First-principles data

tetragonal AlCd2PN4 (space group #82); r2SCANh; formation energy -0.64 eV per atom